DFT results

We ran SevenNet-0 (machine-learned potential) on Bi substituting for Pb in SrPb2Te3 (C2/m) (1 in 10) and found that its substitution energy is 0.5 eV.

We ran r2SCAN on the neutral Al vacancy (site 1 of 2) in LaFeAl2O6 (No. 146) (calculated in a cell of 40 atoms) (remark: not the ground state) and found that its calculated widest gap near the Fermi level is 0.843 eV and its calculated gap between filled and empty levels is 0.000 eV.

When the (100) surface of Pd4Au5 (I4/mmm) (17.0 Å film) is calculated with LDA (remark: doubtful: it includes the strain energy of another functional's geometry), the surface energy is 2.1 J/m².

We ran LDA on the (001) Zr2MoSi6 surface (No. 21) (t_film = 13.4 Å) and found that its density of states within about 0.2 eV of the Fermi level is 0.438 states/eV per atom.

When Co4Cu7Al (Cm) is calculated with PBEsol, the lattice constant a is 12.98 Å, the lattice constant b is 2.516 Å and the lattice constant c is 9.303 Å.

We ran r²SCAN+D4+SOC on the (010) surface of KAsF6 (C2/m) (11.5 Å film) and found that its ionization potential is 10.0 eV.

We ran r2SCAN on Ta3NbPt5 (No. 44) and found that its mean distance from Nb to its 12 nearest neighbours is 2.873 Å.

We ran r2SCAN on Bi substituting for Hf (site 1 of 3) in a sheet of Hf3ZrSeTe7 (1 in 12) (remark: doubtful) and found that its work function is 5.2 eV.

We ran HSE06 on the (110) Sr4Mg3Zn2 surface (No. 12) (t_film = 8.5 Å) and found that its work function is 2.6 eV.

We ran r2SCAN on a Hf atom occupying a Zr lattice site in Zr2Ir2NiCuAl2 (No. 115) (with 12.5% hafnium) and found that its lattice constant a is 4.424 Å, its lattice constant c is 6.252 Å, its mean distance from the doped site to its 8 nearest neighbours is 2.682 Å and its change in volume per atom is -0.215 %.

When a Se atom occupying a Sb lattice site (next to 3 Ca, 1 Hf and 2 Zr) in Ca2HfZrSb4 (No. 10) (1 out of 16) is calculated with r²SCAN+SOC (remark: doubtful: it includes the strain energy of another functional's geometry), the substitution energy is -1.5 eV.

When the neutral Ga vacancy (site 4 of 5) in Sr2MgGa7 (No. 115) (30-atom cell, chemical potentials of the pure elements) is calculated with WC (remark: doubtful: it includes the strain energy of another functional's geometry), the formation energy is 1.1 eV.

When Sb substituting for Cu in delafossite CuAlO2 (R-3m) (1 in 13) is calculated with WC, the net spin moment of the cell is 2 μB and the largest spin moment on one atom is 0.498 μB.

When an Ag atom occupying a Ti lattice site in Ti3Se4 (No. 176) (1 out of 12) is calculated with PBEsol, the substitution energy is 3.3 eV.

We ran PBEsol on Nb6CoRh (Pm-3) and found that its Poisson's ratio (Hill average) is 0.314, its longitudinal speed of sound in a polycrystal is 6.026 km/s, its transverse speed of sound in a polycrystal is 3.136 km/s and its elastic Debye temperature is 412.5 K.

We ran PET-OMAD-S (machine-learned potential) on the (001) NbIr surface (No. 51) (t_film = 4.8 Å) and found that its surface energy is 2.2 J/m².

We ran PBEsol+DMFT on W substituting for Mo (next to 12 Al) in Mo2NiAl5 (P4/mmm) (1 in 8) and found that its largest lasting moment of a d shell in the paramagnet is 0.378 μB and its largest instantaneous moment of a d shell is 1.701 μB.

When SrZnOTe (No. 186) is calculated with PBEsol, the calculated smallest direct gap is 1.894 eV.

When the (100) TiNbO4 surface (No. 51) (t_film = 3.9 Å) is calculated with N12, the work function is 3.7 eV.

When the (110) NbCo4Al5 surface (No. 123) (t_film = 6.0 Å) is calculated with r2SCAN, the density of states within about 0.2 eV of the Fermi level is 0.811 states/eV per atom.

We ran BEEF-vdW on an Y atom occupying a Ti lattice site in L12 TiRh3 (with 12.5% yttrium) and found that its density of states within about 0.4 eV of the Fermi level is 0.967 states/eV per atom.

We ran PBEsol on Zr2Ti2C3N (R-3m) and found that its density of states within about 0.2 eV of the Fermi level is 0.245 states/eV per atom.

When AgInSeSO8 (Cm) is calculated with GAM, the energy of mixing from AgInSe2O8 and AgInS2O8 in the C2/m structure is 4.752 meV/atom.

We ran r2SCAN on substitutional vanadium in hexagonal close-packed Ru (with 4.17% vanadium) and found that its lattice constant a is 2.703 Å, its lattice constant c is 4.260 Å, its mean distance from the doped site to its 12 nearest neighbours is 2.662 Å and its change in volume per atom is -0.104 %.